First-principles data

DD-r2SCAN run on 4H-SiC, F-F pair (F_i–F_i), charge-state-specific ground-state geometry (remark: the pair may not be bound; not checked against measurements) finished: defect relaxation volume in charge state -2 at E_F = E_VBM = 17.9 Å³, relaxation volume ΔV_rel of the -2 charge state, Fermi energy at the conduction band edge = 16.9 Å³, strain derivative of the defect formation energy, dE_f/dε, for biaxial tension in the (001) plane, q = -2, E_F at the VBM = -386 meV/%, slope of defect formation energy vs. tensile strain, uniaxial stress along [100], charge -2, Fermi level at the valence band edge = -154 meV/%
PBEsol on HSE06 geometries run on monoclinic HfO2 (P2_1/c), W interstitial, charge +1, spin 1/2, about C1 symmetry, nucleus: Hf with 7 O at 2.04 to 2.26 Å, 4.94 Å from the atom with the most spin (remark: hardly checked against measurements for such a metal; the isotropic part lacks core polarization) finished: isotropic component of the ¹⁷⁷Hf hyperfine tensor = 22.1 MHz, dipolar ¹⁷⁷Hf hyperfine coupling constant T (A∥ = a_iso + 2T) = 1.22 MHz
LAK ΔSCF on r2SCAN geometries run on amorphous ternary oxide containing gallium and zinc in a mole ratio of 2 to 1, O atom (neighbours Ga at 1.81 Å (which has 4 O), Ga at 1.84 Å (4 O), Zn at 2.04 Å (4 O)), quenched sample no. 1, free of defects (remark: not checked against measurements; a learned potential made the glass) finished: ΔE_B(O 1s) with respect to the pristine-film O average = 0.11 eV
rev-vdW-DF2 run on the reaction N2* → 2 N* on Ru(10-15) finished: stretched N–N distance of the dissociating bond in the transition state = 1.80 angstrom, ν_imag of the transition state (magnitude, slab frozen) = 500 1/cm, q_Bader(ads) at the TS = -1.33 e, ZPE correction to the forward barrier = -0.04 eV